Computed values

With PBEsol ΔSCF on r2SCAN+rVV10 geometries, we obtain for a surface Hf atom (bonded to 6 O, and to Cl of the adsorbate; 1.8 Å below the adsorbate-free surface's top heavy atom; one of 2 alike) beside the adsorbed product of the step O-H* + ZrCl4 → O-ZrCl3* + HCl on hydroxylated monoclinic HfO2 (-111) facet with 2.3 terminal OH and 2.3 μ-OH groups per nm² (θ = 0.76 nm⁻²) (remark: its lab check passed, but had no case like this; its calibration, in a metal, may not carry over; the product may have lower forms; less sure for a transition metal in a compound) an EB(Hf 4f7/2) (adsorbate-free surface E_vac = 0, calibrated to one experimental line) of 21.09 eV.